DFT results

Crystal & Space group & System & Theory & Result \\
\hline
Ag$_{2}$MgF$_{8}$ & #124 & - & DFT-r2SCAN & V/N 13.3 Å³ per atom \\
ScHfPt6 & Fm-3m & - & DFT-r2SCAN & theoretical band gap 0.00 eV \\
MgCr$_{2}$O(PO$_{4}$)$_{2}$ & #62 & - & r2SCAN+U & bulk elastic modulus 93 GPa \\
Mg$_{31}$ZnO$_{32}$ & #221 & - & DFT-r2SCAN & bulk elastic modulus 168 GPa \\
CsAlSi$_{16}$ & #227 & (100) facet & DFT-r2SCAN & surface energy σ 1.18 J m⁻² \\
TaS3 & Pnma & - & vdW-DF3-opt2 & ΔE$_{f}$ -0.89 eV per atom \\
Ca2GaVO5 & Pnma & temperature: 300 & Boltzmann equation in PET-OMat, on a structure that the potential relaxed and DFT didn't & mean lattice thermal conductivity κ$_{L}$ at 300 K (BTE, machine learning potential) 5.17 W/(m·K); BTE-calculated κ$_{latt}$ in the direction of easiest heat flow at 300 K (ML interatomic potential) 5.60 W/(m·K); min. principal κ$_{L}$ (300 K, BTE, MLIP) 4.92 W/(m·K); max-to-min anisotropy ratio of the phonon thermal conductivity at 300 K from BTE calculations with a machine-learned force field 1.14; orientation-averaged phonon thermal conductivity at 300 K excluding phonon-isotope scattering (BTE with MLIP force constants) 5.19 W/(m·K); mean relative phonon linewidth at 300 K (BTE, machine-learning potential) 1.98 % \\
M-type YTaO$_{4}$ & - & (010) facet & DFT-r2SCAN & VBM depth below vacuum 7.88 eV \\
CaCdSiS4 & Ama2 & - & r2SCAN+rVV10 & hydrostatic charge constant (d$_{h}$) 6.0 pC/N; algebraically smallest principal piezoelectric strain constant under a polar-axis field -1.9 pC/N; largest shear piezoelectric strain constant 14.8 pC/N; max. thickness-shear k² 5.4 % \\
LuBiCl6 & C2 & - & DFT-PBEsol & theoretical minimum direct energy gap 4.18 eV \\
GdB$_{3}$O$_{6}$ & #14 & - & DFT-r2SCAN & magnetic moment per atom 0.00 μB per atom \\
NbRuB$_{2}$ & #26 & - & DFT-PBEsol & density ρ 8.62 g/cm3; energy relative to the most stable decomposition products 109 meV per atom; density of states at the Fermi energy 0.52 per eV per atom \\
NaFeH$_{3}$ & #221 & - & DFT-r2SCAN & ΔE$_{f}$ 0.01 eV per atom \\
Nb$_{6}$MoB$_{8}$C$_{3}$ & #164 & - & r2SCAN with the coupling to phonons & r2SCAN Sommerfeld coefficient 23.14 mJ/(mol K²) \\
NbCuSi & #62 & (101) facet & DFT-r2SCAN & surface energy σ 2.33 J m⁻² \\
Ca$_{2}$AlSbO$_{6}$ & #14 & (11$\bar{2}$) facet & DFT-r2SCAN & surface energy σ 1.59 J m⁻² \\